Computed values

Formula, Symmetry, Case, Functional, Remark, Result
amorphous Ga2O3, -, "O atom (bonded to 3 Ga at 1.85 to 1.97 Å), defect-free, quenched sample 4", r2SCAN with semicore states, such values missed their lab check; a learned potential made the glass, ¹⁷O quadrupolar coupling constant C_Q 4.33 MHz
amorphous SiCN:H dielectric whose H atomic fraction is 21% (represented by Si46N32C26H28), -, "one CO molecule, at the limiting constriction of one cell, ringed by 9 Si, 4 C and 5 N atoms, centre 1.4 Å from the nearest atom of the unperturbed matrix, nearest contact O–H at 1.93 Å, in the transition state", r2SCAN+rVV10, "the glass is a bond-switching model; for the intact gas, which may also react with the glass", "ω_harm of the guest (highest mode, fixed host) 2080 cm⁻¹; 2nd highest harmonic normal-mode frequency of the gas species with the glass network fixed 380 cm⁻¹; 3rd highest harmonic frequency of the guest (host atoms fixed) 240 cm⁻¹; 4th highest harmonic frequency of the guest (host atoms fixed) 220 cm⁻¹; 5th highest harmonic frequency of the guest (host atoms fixed) 190 cm⁻¹"
amorphous phase of In-Ga-Zn-O with 1:1:2 cation stoichiometry, -, "O atom (bonded to 2 In and 1 Ga; 3.98 Å from the defect) at an O vacancy holding two H (charge +2; as one H on metal and a hydroxyl; the missing O was bonded to 1 In and 3 Zn; nearest metals Zn at 2.0 Å, Zn at 2.0 Å, In at 2.1 Å, Zn at 2.4 Å and Zn at 3.6 Å)", HSE06 on r2SCAN geometries, such values missed their lab check; a learned potential made the glass, ¹⁷O quadrupolar coupling constant C_Q 5.16 MHz
gas-phase reaction SbH2Ph → SbH2 + Ph, -, -, a collision-limit estimate on CCSD(T)//PBE0-D3(BJ), not checked against measurements, log₁₀ of the upper-bound high-pressure-limit rate coefficient in s⁻¹ at 200 °C -13.1; log₁₀ of the upper-bound high-pressure-limit rate coefficient in s⁻¹ at 300 °C -7.7; log₁₀ of the upper-bound high-pressure-limit rate coefficient in s⁻¹ at 400 °C -4.0
isolated neutral Mo–Re atom pair, -, putative electronic ground state, scalar-relativistic r2SCAN, -, highest occupied molecular orbital (HOMO) energy at r = 1.4 Å -3.53 eV; highest occupied molecular orbital (HOMO) energy at r = 1.5 Å -3.58 eV; highest occupied molecular orbital (HOMO) energy at r = 1.6 Å -3.55 eV; highest occupied molecular orbital (HOMO) energy at r = 1.8 Å -3.60 eV; highest occupied molecular orbital (HOMO) energy at r = 2 Å -3.84 eV
GaF3(01-12) at its fivefold site, -, "reaction Ga* + 3 F* + 3 HCOOH(g) → Ga vacancy + Ga(HCOO)3(g) + 3 HF(g) at a top Ga atom (originally bonded to 5 F), 2.01 nm² cell", ωB97M-V//r2SCAN+rVV10, r2SCAN+rVV10 missed its lab check on which materials etch, energy change of the overall reaction per etched atom 3.90 eV
α-Al2O3, R-3c, "Si–vacancy defect pair (SiAl–VO), charge 0, spin 1/2, about C1 symmetry, nucleus: O with 4 Al at 1.83 to 2.02 Å, 4.35 Å from the atom with the most spin", DD-PBE0 on HSE06 geometries, this charge is never the stable one, "isotropic ¹⁷O hyperfine constant A_iso -86.9 MHz; oxygen-17 anisotropic hyperfine constant b, defined by A∥ = a + 2b -7.85 MHz; eQV_zz/h at the ¹⁷O nucleus 2.34 MHz; ∫(ρ↑ − ρ↓) dV over the atom's Voronoi cell 0.057 electrons"
CuAl2, I4/mcm, "isolated 0.57 nm thick (110) slab, 5-atomic-layer slab with two Al-terminated surfaces, each cleaved 1.35 Å above the underlying Al layer, top side carrying an ordered H adlayer of 4.9 × 10¹⁴ atoms/cm²", r²SCAN, this method missed its lab check on elements' work functions, average work function of the top and bottom surfaces 4.48 eV
gas-phase reaction PH2(CF3) → PH + CHF3, -, -, ωB97M-V, the program warned about an electronic state, absolute value of the TS imaginary frequency 226 cm⁻¹; length of the P-H bond being cleaved at the first-order saddle point 1.643 Å; length of the P-C bond being cleaved at the first-order saddle point 2.488 Å; C···H separation in the TS structure for the nascent bond 1.209 Å
crystalline W(C2H4)2(CO)4, -, "molecular crystal, space group Aea2, 2 formula units per primitive cell", r2SCAN-D4//rev-vdW-DF2, the same calculation in rev-vdW-DF2 missed its lab check on differences between like compounds, vibrationless sublimation energy Δ_subE at 0 K 73.8 kJ/mol; molar enthalpy of sublimation at T = 298 K 68.1 kJ/mol; dispersion component (D4) of the static energy of sublimation 45.8 kJ/mol
fluorinated (10-10) facet of wurtzite-phase ZnO carrying 11.9 F per square nanometre, -, "reaction Zn* + 2 F* + 2 Hdmae(g) → Zn vacancy + Zn(dmae)2(g) + 2 HF(g) (dmae = 2-dimethylaminoethoxide) at a top Zn atom (originally bonded to 4 F and 1 O), periodic surface cell, 1.34 nm² in area", rev-vdW-DF2//r2SCAN+rVV10, "r2SCAN+rVV10 missed its lab check on which materials etch; the surface is metastable, as it has a lower form", energy change of the overall reaction per etched atom 1.96 eV
4H-SiC, -, "Fe at an interstitial site (Fe(i)), 4H polytype, charge 0, spin 1, about C3v symmetry, nucleus: Fe with 4 C at 1.83 to 2.05 Å and 6 Si at 2.21 to 2.33 Å, part of the defect and with the most spin", r2SCAN on HSE06 geometries, "transition-metal guests' couplings missed their lab check; the orbital term is left out, and may be large", isotropic component of the ⁵⁷Fe A tensor -8.63 MHz; axial component T of the ⁵⁷Fe hyperfine tensor (A∥ = a_iso + 2T) 2.52 MHz
"tetragonal (P42/nmc) ZrO2 with Y on 6.25% of the cation sites, Ga on 6.25% of the cation sites and compensating vacancies on 3.12% of the O sites", -, "stress-free, one quasi-random Zr28Y2Ga2O62 cell", HSE06, not checked against measurements, theoretical bandgap (counting any defect levels) 5.59 eV
hydroxylated (-111) surface of monoclinic HfO2 with 2.3 terminal OH/nm² and 2.3 bridging OH/nm², -, "band of the rock of CH3 bonded to C (mixed with the twist of CH2 bonded to C and Zn; the higher in wavenumber of 2 such; one mode per cell) at the reacting site after the step O-H* + ZnEt2 → O-ZnEt* + C2H6, computational cell 1.3 nm² in area", PBEsol, such values missed their lab check in r2SCAN+rVV10; the product may have lower forms, harmonic frequency 1197 cm⁻¹
Pt3Ge2, Cmcm, "structure optimized with r2SCAN, axes chosen so that b > c > a", PBEsol + Boltzmann transport with a constant relaxation time, the same calculation in r2SCAN missed its lab check on Hall coefficients for a constant mean free path; a component's sign depends on the scattering that is assumed, ordinary Hall effect (OHE) coefficient in a weak a-axis magnetic field at 295 K (negative for electrons) -0.537 ×10⁻¹⁰ m³/C; initial slope dρ_H/dB of the ordinary Hall resistivity for B ∥ b at 295 K (negative if electron-like) -1.82 ×10⁻¹⁰ m³/C; normal Hall coefficient at 295 K in a weak magnetic field parallel to c (negative for n-type conduction) -0.166 ×10⁻¹⁰ m³/C; directional mean of the ordinary Hall coefficient for ωcτ ≪ 1 at 295 K (RH < 0 for electrons) -0.842 ×10⁻¹⁰ m³/C
Y–O bond cleavage in Y(OH)2(H2O)-OY(OH)2(H2O) (a cluster model of Y2O3) by HF2⁻ in aqueous solution, -, "pathway with the entering group first bound to the metal, at 1 M etchant with 3 more explicit waters", r2SCAN-D4/SMD//B3LYP-D4, "this method missed its lab check; includes the metal's uptake of water; the metal may hold too few waters; forms with a further bridge, which can be much lower, were left out", "relative free energy of the product complex (PC) at 25 °C, with the sum of the isolated reactants set to zero -102.8 kJ/mol"
amorphous ternary oxide containing indium and zinc in a mole ratio of 5 to 1, -, "O atom (neighbours In at 2.05 Å (which has 4 O), In at 2.06 Å (6 O), In at 2.07 Å (6 O); 2.53 Å from the defect) at interstitial H (charge -1; as H on metal; nearest metals Zn at 1.6 Å, In at 1.9 Å, In at 2.9 Å, Zn at 3.1 Å and In at 3.5 Å)", HSE06 on r2SCAN geometries, such values missed their lab check; a learned potential made the glass; usually not the lowest form at this charge, ¹⁷O quadrupolar coupling constant C_Q 5.93 MHz; quadrupole asymmetry parameter η 0.07
amorphous InGaZnO4 of low density (5.24 g/cm³), -, "Zn atom (bonded to 4 O; 3.26 Å from the defect) at an O vacancy (charge 0; the missing O was bonded to 2 In and 1 Zn; nearest metals In at 1.6 Å, In at 1.7 Å, Zn at 2.2 Å, Ga at 3.2 Å and Zn at 3.3 Å)", HSE06 on r2SCAN geometries, such values missed their lab check; a learned potential made the glass, ⁶⁷Zn NQCC (C_Q) 27.2 MHz
amorphous phase of In-Ga-Zn-O with 2:2:1 cation stoichiometry, -, "O atom (bonded to 2 In and 1 Ga; 3.05 Å from the defect) at interstitial H (charge -1; as H on metal; nearest metals Zn at 1.6 Å, In at 2.0 Å, In at 3.3 Å, Ga at 3.4 Å and In at 3.6 Å)", HSE06 on r2SCAN geometries, such values missed their lab check; a learned potential made the glass; usually not the lowest form at this charge; includes a lasting rearrangement of the glass, ¹⁷O quadrupolar coupling constant C_Q 6.28 MHz
clean Ru(0001), -, "tricarbonyl(trimethylenemethane)ruthenium adsorbed on a full inhibitor layer of butylamine (bound by BuNH2 → C4H10N* + ½ H2; 2.5 per nm²), 1.57 nm² of surface per supercell", transition-state theory on r2SCAN+rVV10, not checked against measurements; it binds more strongly between the inhibitors; with estimated vibrations, "activation energy for molecular desorption from the Arrhenius equation at 250 °C 0.52 eV; log10 of the prefactor of molecular desorption in s⁻¹ at 250 °C 17.6; lg(k_des/s⁻¹), molecular desorption, T = 150 °C 11.4; lg(k_des/s⁻¹), molecular desorption, T = 250 °C 12.6"
"Si-O bond breaking by acid hydrolysis (H3O⁺, aqueous) in the Si(OH)2F-OSiH3 cluster model of SiO2", -, "plus 2 explicit H2O, etchant conc. 1 M, proceeding associatively", ωB97M-V/C-PCM//B3LYP-D4, "this method missed its lab check; probably too high, as the hydronium must stay beside the bond", "ΔG‡(25 °C, largest rise from reactants or any earlier minimum) 83.5 kJ/mol; log10 of the pseudo-first-order Eyring rate constant per bond in s⁻¹ at 25 °C and 1 mol/L etchant -1.8"
"a-SiOCN (11 at.% H, Si40O40N18C10H14 supercell)", -, one H2O molecule, transition-state theory on PBE0-D3(BJ) on r2SCAN+rVV10 geometries, "not checked against measurements; the glass is a bond-switching model; for the intact gas, which may also react with the glass; uncertain by an order of magnitude or more; a real film may be far more permeable; in some cells the top is approximate, as no saddle converged", "lg P at 200 °C (permeability P in mol/(m·s·Pa), dilute permeant, median over 5 cells) -16.9; lg P at 400 °C (permeability P in mol/(m·s·Pa), dilute permeant, median over 5 cells) -16.3"
amorphous phase of In-Ga-Zn-O with 3:1:2 cation stoichiometry, -, "O atom (bonded to 3 In and 1 Zn; 3.21 Å from the defect) at interstitial H (charge +1; as a hydroxyl; nearest metals Zn at 2.3 Å, Ga at 2.4 Å, Zn at 2.7 Å, In at 2.8 Å and Ga at 2.9 Å)", LAK on r2SCAN geometries, such values missed their lab check; a learned potential made the glass, ¹⁷O quadrupolar coupling constant C_Q 1.98 MHz
SiO2 on polar GaN surfaces, -, N atom (bonded to 1 Si at 1.89 Å and 3 Ga at 1.92 to 2.06 Å; 3.0 Å from the defect's centre; 0.3 Å into the GaN from the interface at the N face (000-1) of GaN) at interstitial H (charge +1; 2.5 Å into the GaN from the interface at the N face (000-1) of GaN) in a stack, HSE06 ΔSCF, atoms' shifts narrowly missed their lab check; one small model of the interface, N 1s BE shift (reference: mean line position inside defect-free GaN) 1.26 eV